r2SCAN gives monoclinic Ni₅Ir (space group Cm) a plasma frequency of 4.57 eV, a Fermi-surface rms average of v_F of 2.60 ×10⁵ m/s, a figure of merit ρ_0λ of 7.70 ×10⁻¹⁶ Ω m², a minimum unscreened plasma frequency of 3.44 eV, a highest plasma frequency ω_p in any direction of 5.71 eV and a product of resistivity and electron mean free path along the most favourable axis of 5.03 ×10⁻¹⁶ Ω m².
r2SCAN gives orthorhombic TbPtAl (space group Pnma) a mean Bader charge on terbium atoms of 1.57 e, a mean Bader charge on platinum atoms of -3.06 e and a mean Bader charge on aluminum atoms of 1.49 e.